Computed values

4H-SiC (P63mc), Si on C's site next to interstitial F, 4H polytype, charge 0, spin 1/2, on the hexagonal site of C, about Cs symmetry, nucleus: Si with 3 C at 1.87 to 1.88 Å and 1 Si at 2.18 Å, 2.18 Å from the atom with the most spin, mean of 2 alike by HSE06 (remark: this charge is never the stable one; the isotropic part lacks core polarization) -> isotropic ²⁹Si hyperfine parameter A_iso -4.46 MHz, ²⁹Si anisotropic hyperfine parameter b (with A∥ = a + 2b) -2.99 MHz
diamond cubic Si (Fd-3m), Pt on Si's site next to interstitial Li, charge 0, spin 1/2, about C1 symmetry, nucleus: Si with 3 Si at 2.35 to 2.38 Å, 1 Pt at 2.36 Å and 1 Li at 2.67 Å, 2.36 Å from the atom with the most spin by PBEsol on HSE06 geometries (remark: the ground state is unsure; the isotropic part lacks core polarization) -> isotropic ²⁹Si hyperfine parameter A_iso -58.0 MHz, ²⁹Si anisotropic hyperfine parameter b (with A∥ = a + 2b) -15.6 MHz